Calculated properties

rev-vdW-DF2 predicts that the elementary step cyclo[C(CH₂)CHCHCHCH]* → cyclo[C(CH)CHCHCHCH]* + H* on Si-terminated HfSi (210), axes b < c < a (remark: this method missed its lab check) has an activation energy (E_a) relative to the adsorbed reactant state of 1.11 eV and an apparent activation energy relative to the gas-phase reactant of -1.38 eV.
transition-state theory on rev-vdW-DF2 on r²SCAN+rVV10 geometries predicts that one N2 molecule in amorphous-phase TiO₂ (remark: not checked against measurements; a learned potential made the glass; uncertain by an order of magnitude or more; a real film may be far more permeable; in some cells the gas only turns or shifts at the saddle, or the barrier is only a lower bound for its path, or a lower path may be missing, or one of the path's saddles is unconfirmed, so the barrier may be too low) has a log10 of the permeation coefficient in mol/(m·s·Pa) (low-pressure limit, 25 °C, median of 5 cells) of -83.4, a log10 of the permeation coefficient in mol/(m·s·Pa) (low-pressure limit, 200 °C, median of 5 cells) of -58.5 and a log10 of the permeation coefficient in mol/(m·s·Pa) (low-pressure limit, 400 °C, median of 5 cells) of -45.8.
RPBE//rev-vdW-DF2 gives the loss of one I atom from adsorbed TiI₂ to the Si/Ti-terminated Ti₅Si₃(0001) surface, leaving TiI* and I* an activation energy (E_a) relative to the adsorbed reactant state of 0.08 eV.
r²SCAN+rVV10 gives an O atom (bonded to 2 O) of intact adsorbed O3 on bare (110) face of GaAs (surface concentration Γ = 0.74 nm⁻²) (remark: at best metastable, as a reacted form is lower; a bond of the surface opens) a minimum bond distance r_min(O–O) of 1.41 Å, a d_max(O–O) of 1.50 Å and a perpendicular height above the outermost heavy atom of the adsorbate-free substrate of 0.2 Å.
r²SCAN+rVV10 gives the reaction O-TaCl3(OH)* + H2O → O-TaCl2(OH)2* + HCl (co-reactant's ligand exchange; following O-H* + TaCl5 → O-TaCl4* + HCl and then O-TaCl4* + H2O → O-TaCl3(OH)* + HCl; the grafted Ta is bonded to one O and one OH of the surface) on hydroxylated α-cristobalite SiO₂(101) (single silanols, 4.9 OH/nm²) (1.63 nm² supercell) (remark: this method missed its lab check on barriers; no saddle was found) a transition-state energy above the adsorbed reactants of 1.21 eV and an overall barrier for reaction and desorption, taken as the largest uphill energy difference from any earlier to any later state of 1.21 eV.
HSE06 on r²SCAN+rVV10 geometries gives a slab model of the orthorhombic Pca21 Hf₀.₅Zr₀.₅O₂ (010) surface (free-standing, 6 cation layers) (polar axis along c, alternating Hf and Zr planes, 2 HCl adsorbed per 27 Å² surface cell on each side) (remark: not checked against measurements; the bare film is only metastable) an E_ads per HCl on the clean slab (negative if exothermic) of -1.655 eV.
r²SCAN+rVV10 predicts that one Ne atom in amorphous-phase Al₂SiO₅ (at one cell's bottleneck, in a ring of 3 Al, 3 Si and 6 O atoms, centred 1.65 Å from the nearest atom of the undisturbed glass, closest contact Ne to O 2.29 Å) (remark: not checked against measurements; a learned potential made the glass; bonds of the glass change) has a permeation energy barrier ΔE_perm (top of the easiest pathway through the glass, with the free gas as zero) of 1.00 eV, a diffusion energy barrier ΔE_diff (top of the easiest pathway through the glass, with the lowest-energy site as zero) of 1.15 eV and a ZPE correction to the permeation barrier of 0.04 eV.
PBEsol + non-self-consistent spin-orbit coupling on rescaled r²SCAN geometries predicts that a free-standing (0001) nanofilm (thickness 1.47 nm) of Ta₂N (ditantalum nitride) in P3̄m1 (9 atomic planes, Ta termination top and bottom, bulk-truncated d_12(Ta–N) = 1.26 Å, 300 K, I ∥ [11̄00]) (remark: not checked against measurements) has a width-normalised ballistic conductance for a chemical potential shift of -0.2 eV of 11.5 G₀/nm, a width-normalised ballistic conductance for a chemical potential shift of -0.1 eV of 10.6 G₀/nm, a width-normalised ballistic conductance for a chemical potential shift of +0.1 eV of 8.37 G₀/nm and a width-normalised ballistic conductance for a chemical potential shift of +0.2 eV of 9.92 G₀/nm.
DFT-r2SCAN predicts that an O atom (bonded to 1 In, 2 Ga and 1 Zn; 3.01 Å from the defect) at an O vacancy holding one H (charge +1; as H on metal; the missing O was bonded to 2 Ga and 2 Zn; nearest metals Zn at 1.8 Å, Ga at 1.9 Å, Ga at 2.4 Å, Zn at 2.4 Å and Ga at 3.5 Å) in amorphous In-Ga-Zn-O (In:Ga:Zn = 1:3:6) (remark: not checked against measurements; a learned potential made the glass; without the cell's charged background, about 0.2 eV higher per unit of positive charge; with the core hole its sign may differ) has an initial-state ΔBE(O 1s) vs. the O mean in the defect-free film of 0.97 eV and an initial-state ΔBE(O 1s) vs. the same atom without the defect of 0.06 eV.
LC-ωPBE-D3(BJ)/SMD//B3LYP-D4 gives aqueous Si-Cl bond hydrolysis in the halogen-etched Si model cluster Si(SiH₃)₃-Cl (1 further explicit water, in pure water, direct path with no adduct) (remark: this method missed its lab check; the change with temperature is unreliable; rough, as its top isn't a saddle; a lower path may exist) a log10 of the Eyring rate constant per bond (s⁻¹) in pure water at 80 °C of -1.5 and a log10 of the Eyring rate constant per bond (s⁻¹) in pure water at 160 °C of -0.1.
ωB97X-D3(BJ) predicts that the oxygen-transfer redox reaction NiCl₂(g) + N₂O(g) → NiOCl₂(g) + N₂(g) has a Δ_rS(298 K, 1 bar) of 27.7 J/(mol K) and a zero-point energy correction to the reaction enthalpy of -10.5 kJ mol⁻¹.
HSE06 on r²SCAN geometries gives an O atom (bonded to 2 In and 2 Zn; 2.85 Å from the defect) at an O vacancy (charge +2; the missing O was bonded to 3 In and 1 Zn; nearest metals In at 2.3 Å, In at 2.3 Å, In at 2.6 Å, Zn at 2.7 Å and In at 3.3 Å) in amorphous In-Zn oxide (In:Zn = 2:1) (remark: such values missed their lab check; a learned potential made the glass; includes a lasting rearrangement of the glass) a ¹⁷O QCC (C_Q) of -2.18 MHz.
DFT-r2SCAN predicts that hydrogen interstitial (H_i) in a-In-Hf-Zn-O with In:Hf:Zn = 3:1:2 (sample-averaged, E_F = CBM, ½H₂ reference) (remark: a learned potential made the glass; not checked against measurements) has a ΔE_f of the most stable configuration among the sites, q = +1 of -1.02 eV and a ΔE_f(q = -1) at the lowest-energy site, with q = -1 limited to the hydride of 0.55 eV.
G0W0@ωB97X-D3(BJ)//ωB97X-D3(BJ) predicts that gaseous BMe2(OSiMe3) (name: dimethyl(trimethylsiloxy)borane) has a binding energy of occupied level 1, counted from the highest, with levels of like energy grouped of 10.2 eV, a binding energy of occupied level 2, counted from the highest, with levels of like energy grouped of 10.8 eV, a binding energy of occupied level 3, counted from the highest, with levels of like energy grouped of 11.1 eV, a binding energy of occupied level 4, counted from the highest, with levels of like energy grouped of 12.8 eV, a binding energy of occupied level 5, counted from the highest, with levels of like energy grouped of 13.6 eV and a binding energy of occupied level 6, counted from the highest, with levels of like energy grouped of 14.0 eV.
LAK on r²SCAN geometries predicts that an O atom (bonded to 1 In and 2 Ga; 3.59 Å from the defect) at interstitial H (charge -1; as a hydroxyl; nearest metals Zn at 2.4 Å, Ga at 2.4 Å, Ga at 2.5 Å, Ga at 2.7 Å and In at 2.9 Å) in amorphous In-Ga-Zn oxide (In:Ga:Zn = 3:2:1) (remark: such values missed their lab check; a learned potential made the glass; metals trap two of the electrons, and in HSE06 such forms are almost never as stable as charge +1; includes a lasting rearrangement of the glass) has a ¹⁷O QCC (C_Q) of 5.19 MHz.
DFT-r2SCAN gives the Li_{Hf} defect in HfC (hafnium carbide) in Fm3̄m (element-rich limits at μ_i = μ_i(pure element) or where a vacancy formation energy reaches zero, other compounds neglected) (remark: not checked against measurements) a solution energy of Li under Hf-rich conditions, relative to bulk Li of 5.47 eV and a solution energy of Li under C-rich conditions, relative to bulk Li of 4.02 eV.
DFT-HSE06 predicts that an Au_{Si}-Bi_{Si} pair in silicon-I (charge +1, spin 3/2, about C3v symmetry, nucleus: Si with 3 Si at 2.34 Å and 1 Bi at 2.62 Å, 4.41 Å from the atom with the most spin, mean of 3 alike) (remark: the ground state is unsure) has a ∫(ρ↑ − ρ↓) dV over the atom's Voronoi cell of 0.060 electrons, an integrated s spin density inside the atomic PAW sphere of 0.001 electrons, a p-orbital spin population in the atom's PAW sphere of 0.022 electrons and an integrated d spin density inside the atomic PAW sphere of 0.002 electrons.
DFT-r2SCAN gives a Zn atom (bonded to 4 O; 2.52 Å from the defect) at interstitial H (charge -1; as a hydroxyl; nearest metals Ga at 2.3 Å, Zn at 2.5 Å, Ga at 2.7 Å, Zn at 2.8 Å and Ga at 2.9 Å) in a-GaZnO (Ga:Zn = 2:1) (remark: not checked against measurements; a learned potential made the glass; metals trap two of the electrons; without the cell's charged background, about 0.2 eV higher per unit of positive charge; with the core hole its sign may differ) an initial-state ΔBE(Zn 1s) vs. the Zn mean in the defect-free film of -0.04 eV and an initial-state ΔBE(Zn 1s) vs. the same atom without the defect of 0.29 eV.
rev-vdW-DF2 gives SiH₄/Si-terminated CoSi₂(111) with an Co precoverage of 5.4 nm⁻² (surface cell area 1.12 nm²) (remark: this method missed its lab check on clean surfaces; an adsorbed state may be short-lived; it may split as it lands; it binds differently on the clean surface) a shift in adsorption energy vs. the clean surface (positive if weaker) of -1.50 eV.
r²SCAN on HSE06 geometries gives Os on In's site in bixbyite In2O3 in Ia-3 (charge +3, spin 1, on the In site with 6 O at a mean 2.19 Å, about C2 symmetry, nucleus: In with 6 O at 2.08 to 2.43 Å, 3.43 Å from the atom with the most spin, mean of 2 alike) a ∫(ρ↑ − ρ↓) dV over the atom's Voronoi cell of 0.005 electrons.
rev-vdW-DF2 predicts that an ordered monolayer of the amine C6H7N (R-NH2 → RNH2*, R = phenyl) on bare Ta(110) substrate (molecules packed at 3.72 per nm², 2 to a cell) (remark: this kind of calculation missed its lab check; such tilts were far too large; a ring has leant over, and binds through its carbons) has a mean tilt angle θ of the tails relative to the surface normal of 59 °.
PBEsol on r²SCAN+rVV10 geometries gives a short-circuited ZrB₂(0001)/Zn₀.₆₇Mg₀.₃₃O(0001)/ZrB₂(0001) capacitor with a wurtzite film and Zr-terminated electrodes (8-cation-plane film, minority cations ordered in zigzag chains, AlB₂-prototype ZrB₂ strained to the film's in-plane lattice, single domain) (remark: the same calculation in r2SCAN+rVV10 missed its lab check; an interface reacted; sensitive to the k-mesh; carriers spilled into the film in r2SCAN+rVV10, so barriers and fields reflect a pinned band edge, not the interface; includes any change in the interface's bonding) a ΔΦ_B for electrons (P away from electrode − P toward electrode) of -0.70 eV.
DFT-HSE06 predicts that an O atom (bonded to 3 Hf at 2.00 to 2.17 Å; 2.4 Å from the defect's centre; 7.1 Å into the amorphous HfO2 from the other interface) at an O vacancy (charge 0; 6.6 Å into the amorphous HfO2 from the interface) in a stack of Si(001) with an overlayer of HfO₂ (remark: one small model of the interface) has a ground-state IAO charge of O of -0.73 e.
PBEsol on r²SCAN+rVV10 geometries gives a T-phase (P42/nmc) ZrO₂ (101) film with 6 layers of metal ions and vacuum on both sides (indexed on a 3.6 × 3.6 × 5.2 Å cell, with 2 H2O taken up on each face, doped with 1 Ge for Zr per 45 Å² cell, dopants in the second cation layer) (remark: not checked against measurements) an energy to incorporate germanium from rutile-structured GeO₂ while expelling monoclinic ZrO₂ of -0.202 eV per Ge.